Calculated properties

| Compound | Space group | Case | Functional | Remark | Result |
|---|---|---|---|---|---|
| cubic Tm₁₅Co₂₀Ni₁₃ | #216 | - | r2SCAN meta-GGA | 4f moments left out | largest atomic moment 1.75 μB; magnetisation 0.41 T; size of the spin polarisation at Fermi level 55 %; lead of parallel spins over the best other order 15 meV per magnetic atom |
| SrNi7Al8 | P63/mmc | - | r2SCAN meta-GGA | - | density 5.25 g/cm³; energy above competing phases 33 meV/atom; cohesive energy 4.53 eV/atom; states at Fermi level 0.43 per eV per atom |
| trigonal Rh₂InSn₂ | #164 | (0001) surface plane, slab: large | r2SCAN meta-GGA | - | adsorption energy of H by r2SCAN -0.06 eV; adsorption energy of S by r2SCAN -0.65 eV; adsorption energy of H less that of S by r2SCAN 0.59 eV |
| tetragonal TiTaPt₂ | #123 | non-spin-polarized | r2SCAN meta-GGA | - | energy of formation -0.80 eV/atom |